Simulation summary

Within PBE0-1/3+SOC, BiTeF [P63mc] (-1% biaxial strain in the (0001) plane) is found to have a calculated smallest direct gap of 2.370 eV, an energy relative to the unstrained cell of 1.458 meV/atom and a mean in-plane stress, positive in tension of -0.819 GPa.
AlGa3In3P7 [R3m, #160] was studied in HSE06, where its calculated smallest direct gap equals 1.799 eV.